At the LAK level, a neutral Al vacancy in Na3AlP2 in C2/c (24-atom cell, from the pure elements) (remark: doubtful: it includes the strain energy of another functional's geometry) shows a ΔE_f of 4.6 eV.

At the r²SCAN+rVV10 level, a neutral vacant S site (VS) (site 4 of 7) in Mo4SeS7 in Cm, no. 8 (24-atom supercell, elemental reference states) (remark: doubtful: it includes the strain energy of another functional's geometry) shows a ΔE_f of 3.3 eV.

According to PBE, a neutral vacant Br site (VBr) (4-fold site) in Sc2PBr3 in P4/mmm, no. 123 (24-atom supercell, elemental reference states) has a ΔE_f of 3.6 eV.

According to PBE, a neutral vacant Ti site (VTi) in TiWAl6 in P4/mmm, no. 123 (32-atom supercell, elemental reference states) has a ΔE_f of 2.7 eV.

At the LAK level, a neutral vacant Sb site (VSb) (site 1 of 2) in a sheet of GST-124 (GeSb2Te4) (28-atom supercell, elemental reference states) (remark: doubtful: it includes the strain energy of another functional's geometry) shows a ΔE_f of 0.4 eV.

At the PBEsol level, a neutral vacant In site (VIn) in ScInCS in P3m1, no. 156 (36-atom supercell, elemental reference states) shows a ΔE_f of 4.0 eV.

According to PET-MAD-S 1.6 (machine-learned potential), a neutral vacant Sn site (VSn) in ZrSn3S8 in R-3m, no. 166 (24-atom supercell, elemental reference states) has a ΔE_f of 3.0 eV.

At the r²SCAN+rVV10 level, neutral antisite Se on the Te sublattice (SeTe) (site 4 of 4) in Bi3Te2Se in P3m1, no. 156 (36-atom supercell, elemental reference states) (remark: doubtful: it includes the strain energy of another functional's geometry) shows a ΔE_f of -0.3 eV.